Relaxed structures from a DFT study of Ge on Al's site at the Sb core of the 30° Shockley partial in AlSb (F-43m)

They can include metastable forms and reference structures, such as a clean host or a free molecule. Learned potentials proposed many of the starting structures, and made any amorphous part.

The defect in the dipole's cell (Al287GeSb288, charge +1), relaxed in r2SCAN:
576
Lattice="23.3494 -21.4254 1.0394 22.1577 21.4254 -0.9375 0 0 17.4789" pbc="T T T"
Sb 13.612 10.251 -0.4
Al 16.155 11.133 -0.263
Al 31.313 11.109 -0.333
Sb 18.73 6.683 -0.212
Sb 26.314 6.673 -0.179
Al 21.261 7.563 -0.176
Al 28.83 7.554 -0.239
Sb 21.23 10.237 -0.191
Sb 28.795 10.235 -0.243
Al 23.754 11.122 -0.186
Sb 16.183 13.814 -0.234
Al 18.722 14.7 -0.156
Al 26.27 14.692 -0.18
Al 18.803 4.011 -0.139
Al 26.39 3.997 -0.119
Sb 23.756 13.798 -0.146
Sb 18.789 17.376 -0.063
Sb 26.29 17.366 -0.096
Al 24.006 0.436 0.04
Al 16.577 0.454 0.047
Al 21.325 18.285 -0.036
Sb 14.116 -0.495 0.137
Al 14.169 -3.175 0.298
Al 29.272 -3.12 0.253
Sb 31.912 -7.561 0.422
Sb 34.464 -3.91 0.416
Ge 11.684 -6.853 0.502
Al 34.444 -6.613 0.524
Sb 11.694 -4.221 0.51
Sb 9.131 -7.637 0.633
Al 6.628 -3.144 0.774
Al 37.025 -3.065 0.91
Sb 6.696 -0.456 0.933
Al 4.244 0.49 1.046
Sb 44.898 -0.46 1.167
Al 42.398 0.448 1.233
Sb 4.608 3.144 1.32
Sb 37.194 -0.405 1.367
Al 7.178 4.008 1.393
Sb 7.239 6.688 1.494
Al 37.579 4.075 1.617
Sb 37.621 6.74 1.658
Al 9.789 7.549 1.702
Sb 12.441 3.07 1.825
Sb 35.072 3.256 1.809
Al 32.585 7.601 1.804
Sb 32.563 10.267 1.839
Al 12.344 11.173 1.761
Sb 14.912 6.682 1.868
Sb 30.092 6.674 1.938
Sb 17.43 10.247 1.935
Sb 10.447 -0.686 1.998
Al 14.97 4.006 1.953
Al 30.159 3.995 2.003
Sb 22.528 6.672 2.016
Al 17.449 7.57 1.96
Al 25.049 7.555 2.006
Sb 25.014 10.23 1.994
Al 19.964 11.131 1.992
Al 27.531 11.11 1.954
Sb 19.979 13.807 2.031
Sb 27.53 13.783 1.978
Al 22.505 14.7 2.049
Sb 32.741 -0.455 2.119
Sb 20.079 3.116 2.068
Sb 27.653 3.105 2.069
Al 22.602 4 2.081
Sb 22.555 17.376 2.142
Al 25.075 18.286 2.119
Sb 25.304 -0.46 2.219
Al 20.244 0.45 2.244
Al 27.816 0.432 2.181
Sb 17.734 -0.445 2.293
Al 12.827 0.447 2.257
Sb 20.4 -18.296 2.396
Al 22.919 -17.389 2.359
Sb 22.991 -14.714 2.442
Al 22.994 -6.687 2.449
Sb 22.931 -4.014 2.375
Al 17.89 -3.115 2.403
Al 25.455 -3.129 2.381
Al 17.974 -13.809 2.506
Al 25.518 -13.823 2.452
Sb 17.981 -11.137 2.535
Sb 25.546 -11.146 2.483
Al 28.079 -10.26 2.53
Al 20.498 -10.249 2.484
Sb 20.472 -7.575 2.467
Sb 28.072 -7.583 2.5
Al 15.444 -6.688 2.533
Sb 15.382 -4.022 2.506
Sb 30.565 -4.012 2.48
Al 33.092 -3.079 2.532
Al 30.606 -6.689 2.581
Al 35.055 0.716 2.619
Sb 33.166 -11.18 2.69
Al 12.925 -10.318 2.657
Sb 12.927 -7.629 2.713
Sb 35.716 -7.555 2.74
Al 10.377 -3.29 2.655
Al 7.877 -6.739 2.867
Sb 7.867 -4.084 2.913
Al 38.265 -6.7 2.98
Al 8.162 0.451 3.005
Sb 38.323 -4.021 3.07
Al 40.885 -3.142 3.17
Sb 3.078 -0.459 3.238
Al 0.583 0.461 3.301
Sb 41.15 -0.472 3.399
Al 38.653 0.4 3.503
Sb 8.505 3.077 3.561
Sb 38.802 3.102 3.752
Al 11.08 3.912 3.943
Sb 11.076 6.615 3.916
Al 36.362 7.613 3.856
Al 33.868 4.173 4.005
Sb 33.828 6.815 3.997
Al 13.611 7.555 4.029
Sb 13.612 10.249 3.971
Al 31.302 11.128 4.044
Al 28.831 7.559 4.129
Sb 28.793 10.234 4.128
Al 16.152 11.138 4.109
Sb 16.174 13.822 4.14
Sb 16.258 3.116 4.179
Sb 31.426 3.104 4.175
Al 18.796 4.004 4.235
Al 26.388 3.994 4.248
Sb 18.726 6.678 4.159
Sb 26.318 6.669 4.188
Al 21.257 7.562 4.194
Sb 21.232 10.237 4.178
Al 23.757 11.126 4.184
Sb 23.771 13.803 4.218
Al 18.713 14.701 4.219
Al 26.292 14.698 4.188
Al 31.521 0.406 4.329
Sb 23.876 3.107 4.274
Sb 18.769 17.378 4.319
Sb 26.334 17.377 4.272
Al 21.303 18.284 4.34
Sb 21.538 -0.453 4.417
Sb 29.02 -0.463 4.411
Al 24.044 0.437 4.396
Al 16.414 0.455 4.447
Sb 24.163 -18.288 4.538
Al 19.144 -17.4 4.598
Al 26.699 -17.383 4.552
Sb 26.779 -14.708 4.641
Al 21.731 -13.822 4.635
Sb 24.257 -7.58 4.643
Al 19.204 -6.687 4.647
Sb 19.152 -4.016 4.585
Sb 26.731 -4.024 4.589
Al 21.665 -3.123 4.551
Al 29.258 -3.125 4.63
Sb 13.883 -0.463 4.567
Sb 19.213 -14.719 4.675
Al 29.32 -13.824 4.708
Sb 21.75 -11.144 4.667
Sb 29.359 -11.142 4.728
Al 16.721 -10.257 4.727
Al 24.275 -10.255 4.664
Sb 16.684 -7.586 4.717
Al 26.788 -6.698 4.671
Al 14.105 -3.129 4.683
Sb 14.21 -11.146 4.824
Al 31.9 -10.252 4.849
Sb 31.916 -7.558 4.791
Sb 34.483 -3.908 4.78
Al 11.6 -6.676 4.892
Al 34.451 -6.613 4.89
Sb 11.595 -3.989 4.907
Sb 9.124 -7.627 5.022
Al 6.694 -3.148 5.152
Sb 6.972 -0.47 5.246
Al 35.115 0.716 5.234
Al 37.066 -3.099 5.259
Al 4.44 0.459 5.377
Sb 44.818 -0.46 5.562
Al 42.319 0.452 5.64
Sb 37.431 -0.472 5.716
Sb 4.638 3.13 5.679
Al 7.195 4.003 5.742
Sb 7.249 6.685 5.85
Al 37.603 4.085 5.953
Sb 37.624 6.751 6.022
Sb 35.116 3.234 6.133
Al 9.796 7.55 6.063
Al 12.344 11.176 6.13
Sb 12.402 3.052 6.219
Sb 14.9 6.667 6.242
Al 32.576 7.62 6.208
Sb 32.563 10.281 6.217
Al 14.949 3.985 6.332
Al 30.147 4.001 6.341
Sb 30.086 6.678 6.307
Al 17.441 7.561 6.329
Sb 17.428 10.24 6.302
Al 27.526 11.106 6.324
Sb 20.085 3.117 6.435
Sb 27.644 3.104 6.439
Al 22.607 3.999 6.45
Sb 22.529 6.671 6.384
Al 25.05 7.552 6.373
Sb 25.01 10.226 6.364
Al 19.963 11.125 6.36
Sb 19.983 13.802 6.395
Sb 27.512 13.777 6.364
Al 22.51 14.698 6.412
Sb 32.961 -0.394 6.472
Sb 22.564 17.375 6.5
Al 25.083 18.289 6.474
Sb 17.765 -0.452 6.595
Sb 25.271 -0.464 6.611
Al 20.266 0.449 6.577
Al 27.772 0.431 6.582
Al 22.906 -17.387 6.733
Sb 20.383 -18.294 6.771
Sb 22.984 -14.711 6.813
Al 25.512 -13.814 6.824
Sb 20.46 -7.573 6.839
Al 22.985 -6.689 6.821
Sb 15.384 -4.033 6.843
Sb 22.925 -4.017 6.751
Sb 30.59 -3.99 6.844
Al 17.886 -3.121 6.759
Al 25.447 -3.133 6.754
Al 12.666 0.437 6.809
Al 17.976 -13.802 6.873
Sb 17.975 -11.13 6.908
Sb 25.546 -11.137 6.852
Al 28.081 -10.252 6.902
Al 20.493 -10.246 6.856
Sb 28.081 -7.572 6.87
Al 15.426 -6.704 6.907
Al 30.618 -6.673 6.949
Al 33.123 -3.043 6.889
Al 12.929 -10.295 7.013
Sb 12.926 -7.632 6.999
Sb 33.168 -11.18 7.057
Sb 35.712 -7.553 7.113
Al 7.858 -6.764 7.23
Al 10.364 -3.27 7.208
Sb 7.859 -4.105 7.317
Al 38.259 -6.695 7.362
Sb 38.305 -4.014 7.468
Sb 3.122 -0.452 7.53
Al 40.863 -3.13 7.553
Al 0.622 0.461 7.617
Al 7.999 0.492 7.561
Sb 10.368 -0.654 7.812
Sb 41.055 -0.453 7.822
Al 38.549 0.479 7.963
Sb 8.463 3.118 7.954
Sb 38.783 3.156 8.135
Al 36.359 7.615 8.228
Al 11.056 3.932 8.325
Al 33.866 4.051 8.347
Sb 11.066 6.629 8.29
Sb 13.613 10.253 8.34
Sb 33.852 6.725 8.353
Al 13.606 7.559 8.399
Al 31.287 11.134 8.409
Sb 16.279 3.118 8.545
Sb 31.39 3.131 8.533
Sb 18.732 6.686 8.528
Al 28.822 7.548 8.501
Sb 21.229 10.238 8.549
Sb 28.787 10.221 8.497
Al 16.156 11.134 8.477
Sb 16.185 13.815 8.505
Al 31.607 0.467 8.615
Sb 23.872 3.104 8.648
Al 18.805 4.015 8.6
Al 26.386 3.992 8.621
Sb 26.308 6.665 8.56
Al 21.261 7.565 8.563
Al 23.753 11.123 8.554
Sb 23.753 13.798 8.593
Al 18.725 14.7 8.583
Al 26.267 14.69 8.56
Sb 26.293 17.365 8.644
Sb 29.099 -0.454 8.745
Sb 18.789 17.377 8.676
Al 21.325 18.285 8.703
Sb 21.491 -0.452 8.798
Al 24.004 0.433 8.779
Al 16.578 0.463 8.787
Sb 24.173 -18.288 8.897
Al 26.709 -17.385 8.908
Al 21.651 -3.122 8.923
Sb 14.121 -0.483 8.876
Al 19.143 -17.391 8.976
Sb 19.209 -14.712 9.047
Sb 26.784 -14.71 9
Al 21.729 -13.819 9.007
Sb 21.751 -11.141 9.036
Al 24.276 -10.252 9.035
Sb 24.26 -7.577 9.011
Al 19.195 -6.685 9.025
Al 26.791 -6.692 9.038
Sb 19.135 -4.012 8.957
Sb 26.741 -4.017 8.955
Al 14.143 -3.161 9.039
Al 29.271 -3.12 8.993
Al 29.326 -13.834 9.07
Sb 29.36 -11.15 9.095
Al 16.706 -10.254 9.101
Sb 16.678 -7.581 9.094
Sb 14.189 -11.136 9.198
Al 31.899 -10.256 9.217
Sb 31.912 -7.561 9.161
Al 11.679 -6.863 9.241
Sb 11.714 -4.235 9.249
Sb 34.465 -3.909 9.155
Al 34.445 -6.613 9.263
Sb 9.135 -7.636 9.381
Al 6.634 -3.145 9.514
Al 37.025 -3.065 9.649
Sb 6.694 -0.454 9.673
Al 4.244 0.49 9.785
Sb 44.898 -0.46 9.906
Al 42.398 0.449 9.972
Sb 37.194 -0.404 10.105
Sb 4.607 3.145 10.059
Al 7.174 4.016 10.133
Sb 7.237 6.694 10.234
Al 37.576 4.082 10.357
Sb 37.616 6.748 10.398
Al 9.789 7.551 10.441
Sb 35.072 3.257 10.548
Al 32.583 7.61 10.541
Al 12.345 11.174 10.5
Sb 12.442 3.079 10.565
Sb 14.913 6.686 10.607
Sb 32.565 10.273 10.566
Sb 10.436 -0.662 10.736
Al 14.971 4.01 10.692
Al 30.159 3.996 10.743
Sb 30.092 6.673 10.676
Al 17.45 7.572 10.699
Al 25.047 7.554 10.745
Sb 17.431 10.249 10.675
Sb 25.011 10.228 10.734
Al 19.965 11.132 10.732
Al 27.526 11.111 10.688
Sb 27.517 13.783 10.725
Sb 20.078 3.116 10.808
Sb 27.653 3.104 10.808
Al 22.601 3.999 10.82
Sb 22.526 6.671 10.756
Sb 19.981 13.808 10.772
Al 22.508 14.7 10.791
Sb 32.741 -0.455 10.858
Al 27.815 0.431 10.92
Sb 22.556 17.376 10.882
Al 25.076 18.285 10.856
Sb 25.303 -0.461 10.959
Sb 17.735 -0.447 11.03
Al 20.243 0.449 10.983
Al 12.822 0.455 10.99
Sb 20.399 -18.296 11.134
Al 22.918 -17.389 11.097
Sb 22.93 -4.015 11.114
Al 17.884 -3.117 11.142
Al 25.453 -3.13 11.12
Sb 22.99 -14.713 11.18
Al 17.97 -13.805 11.246
Al 25.518 -13.822 11.191
Sb 25.545 -11.145 11.221
Al 20.493 -10.247 11.224
Sb 20.464 -7.574 11.207
Sb 28.071 -7.583 11.238
Al 22.988 -6.687 11.189
Sb 15.381 -4.028 11.235
Sb 30.565 -4.012 11.219
Sb 17.974 -11.133 11.273
Al 28.079 -10.261 11.269
Al 15.42 -6.7 11.289
Al 30.605 -6.689 11.32
Al 10.391 -3.275 11.35
Al 33.092 -3.078 11.272
Sb 33.166 -11.179 11.429
Al 12.929 -10.292 11.413
Al 35.055 0.717 11.357
Sb 12.922 -7.627 11.458
Sb 35.717 -7.555 11.48
Al 7.863 -6.753 11.57
Sb 7.882 -4.091 11.644
Al 38.266 -6.699 11.719
Al 8.159 0.464 11.74
Sb 38.324 -4.02 11.809
Al 40.885 -3.142 11.909
Sb 3.078 -0.459 11.978
Al 0.584 0.46 12.041
Sb 41.151 -0.472 12.138
Al 38.653 0.399 12.241
Sb 8.5 3.087 12.301
Sb 38.802 3.102 12.488
Al 36.362 7.613 12.605
Al 11.077 3.914 12.682
Al 33.868 4.172 12.744
Sb 11.075 6.617 12.656
Sb 33.828 6.813 12.732
Sb 13.613 10.25 12.711
Al 13.61 7.556 12.769
Al 16.152 11.139 12.849
Al 31.301 11.127 12.765
Sb 16.258 3.116 12.917
Sb 31.425 3.103 12.915
Sb 18.726 6.678 12.899
Sb 26.318 6.668 12.927
Al 21.257 7.562 12.934
Al 28.831 7.559 12.865
Sb 21.232 10.238 12.918
Sb 28.793 10.233 12.862
Al 23.757 11.126 12.924
Sb 16.174 13.822 12.88
Al 26.293 14.698 12.93
Sb 23.876 3.107 13.014
Al 18.795 4.004 12.974
Al 26.388 3.994 12.987
Sb 23.772 13.803 12.964
Al 18.714 14.701 12.959
Sb 26.335 17.378 13.01
Al 24.044 0.437 13.135
Al 31.521 0.406 13.069
Sb 18.769 17.377 13.059
Al 21.303 18.283 13.079
Sb 21.539 -0.453 13.156
Sb 29.02 -0.463 13.151
Al 16.415 0.455 13.182
Sb 24.163 -18.288 13.277
Al 19.145 -17.4 13.336
Al 26.698 -17.383 13.292
Sb 19.153 -4.017 13.322
Sb 26.731 -4.024 13.328
Al 21.666 -3.123 13.29
Sb 13.883 -0.465 13.299
Sb 19.213 -14.719 13.412
Sb 26.779 -14.708 13.38
Al 21.731 -13.823 13.373
Al 29.319 -13.823 13.449
Sb 21.75 -11.145 13.404
Al 24.275 -10.255 13.402
Sb 24.258 -7.58 13.381
Al 19.207 -6.688 13.396
Al 26.789 -6.698 13.41
Al 14.105 -3.13 13.404
Al 29.258 -3.125 13.37
Sb 29.359 -11.141 13.468
Al 16.722 -10.256 13.472
Sb 16.686 -7.586 13.462
Sb 31.916 -7.557 13.529
Sb 34.483 -3.907 13.52
Sb 14.21 -11.147 13.571
Al 31.9 -10.251 13.588
Al 11.598 -6.676 13.604
Al 34.451 -6.613 13.629
Sb 11.594 -3.989 13.621
Sb 9.123 -7.628 13.737
Al 6.696 -3.149 13.867
Al 37.066 -3.099 13.998
Sb 6.974 -0.471 13.98
Al 35.115 0.715 13.972
Al 4.442 0.459 14.116
Sb 44.818 -0.46 14.302
Al 42.32 0.451 14.379
Sb 4.638 3.13 14.419
Sb 37.431 -0.473 14.454
Al 7.194 4.003 14.483
Sb 7.249 6.684 14.592
Al 37.606 4.078 14.693
Sb 37.63 6.741 14.762
Al 9.795 7.55 14.804
Sb 35.116 3.233 14.872
Al 32.578 7.609 14.944
Sb 32.559 10.272 14.943
Al 12.344 11.176 14.87
Sb 12.4 3.045 14.959
Sb 14.899 6.664 14.982
Sb 30.085 6.678 15.045
Sb 17.427 10.238 15.042
Al 14.947 3.981 15.071
Al 30.148 4 15.08
Sb 22.531 6.672 15.124
Al 17.44 7.559 15.069
Al 25.052 7.554 15.112
Sb 25.013 10.227 15.104
Al 19.962 11.125 15.1
Al 27.53 11.105 15.058
Sb 19.982 13.802 15.136
Sb 27.525 13.777 15.11
Sb 32.961 -0.394 15.211
Sb 20.085 3.117 15.175
Sb 27.644 3.105 15.178
Al 22.607 4 15.189
Al 22.509 14.699 15.153
Sb 22.564 17.375 15.24
Al 25.084 18.291 15.21
Sb 17.765 -0.452 15.332
Al 20.267 0.45 15.315
Al 27.772 0.432 15.322
Sb 25.272 -0.463 15.35
Sb 20.383 -18.295 15.509
Al 22.906 -17.388 15.472
Sb 22.927 -4.016 15.491
Al 17.894 -3.12 15.496
Al 25.449 -3.132 15.494
Al 12.669 0.428 15.541
Sb 22.985 -14.712 15.552
Al 17.981 -13.807 15.612
Al 25.513 -13.814 15.563
Sb 17.982 -11.135 15.645
Sb 25.547 -11.138 15.591
Al 28.082 -10.252 15.642
Al 20.5 -10.248 15.596
Sb 20.471 -7.575 15.58
Sb 28.082 -7.572 15.609
Al 22.993 -6.689 15.561
Sb 15.387 -4.03 15.571
Sb 30.591 -3.99 15.584
Al 33.123 -3.044 15.629
Sb 12.922 -7.637 15.739
Al 15.447 -6.693 15.66
Al 30.618 -6.673 15.688
Sb 33.168 -11.18 15.797
Al 12.924 -10.323 15.768
Sb 35.712 -7.553 15.853
Al 7.869 -6.75 15.928
Al 10.351 -3.286 15.903
Sb 7.847 -4.099 16.049
Al 38.259 -6.695 16.101
Sb 38.305 -4.014 16.208
Al 40.863 -3.132 16.292
Sb 3.124 -0.452 16.27
Al 8.004 0.479 16.296
Al 0.623 0.461 16.356
Sb 10.376 -0.677 16.549
Sb 41.056 -0.455 16.561
Al 38.55 0.474 16.703
Sb 8.466 3.107 16.692
Sb 38.785 3.15 16.875
Sb 11.066 6.626 17.029
Al 36.364 7.599 16.967
Al 11.056 3.928 17.064
Al 33.867 4.047 17.087
Sb 33.853 6.721 17.092
Al 13.605 7.557 17.138
Sb 16.276 3.11 17.284
Sb 31.39 3.13 17.273
Al 31.608 0.467 17.355
Sb 23.875 3.108 17.387
Sb 21.493 -0.45 17.538
Sb 29.099 -0.453 17.484
Sb 24.174 -18.288 17.637
Al 26.709 -17.386 17.647
Al 19.145 -17.395 17.716
Sb 26.784 -14.711 17.74
Al 21.732 -13.821 17.746
Sb 19.138 -4.011 17.696
Sb 26.743 -4.016 17.695
Al 21.655 -3.12 17.662
Sb 19.213 -14.716 17.786
Al 29.326 -13.835 17.812
Sb 29.36 -11.15 17.835
Sb 21.756 -11.144 17.776
Al 16.72 -10.263 17.839
Al 24.28 -10.253 17.774
Sb 16.694 -7.588 17.831
Sb 24.265 -7.577 17.751
Al 19.211 -6.683 17.763
Al 26.795 -6.691 17.778
Sb 14.202 -11.15 17.937
Al 31.899 -10.256 17.957
